When a surface Zn atom (bonded to 3 O, and to N of the adsorbate; 1.5 Å below the adsorbate-free surface's top heavy atom) beside intact adsorbed Hf(NMe2)4 on bare amorphous InGaZnO₄ substrate (coverage 0.86 × 10¹⁴ cm⁻²) is calculated with HSE06 ΔSCF on r2SCAN+rVV10 geometries (remark: its lab check passed, but had no case like this; one small patch, and a learned potential made the glass; partly dissociated, with a bond stretched by over 18%; its calibration, in a metal, may not carry over), the Zn 2p3/2 XPS peak position on a binding-energy scale zeroed at the adsorbate-free surface's vacuum level and calibrated with one measured line is 1027.61 eV.
We ran HSE06 ΔSCF on r2SCAN+rVV10 geometries on a surface Zn atom (bonded to 4 O; 1.3 Å below the adsorbate-free surface's top heavy atom; one of 3 alike) beside reacted GaMe3 (split into C2H6Ga (on O) and CH3 (on Zn)) on hydroxylated wurtzite ZnO(0001) with a bridging OH density of 5.6 × 10¹⁴ cm⁻² (coverage 0.92 × 10¹⁴ cm⁻²) (remark: its lab check passed, but had no case like this; the slab has an unscreened polarization field; the slab's own field lowers the top's lines by roughly 0.2 eV against the substrate's; its calibration, in a metal, may not carry over; other products may be lower) and found that its Zn 2p3/2 XPS peak position on a binding-energy scale zeroed at the adsorbate-free surface's vacuum level and calibrated with one measured line is 1024.76 eV.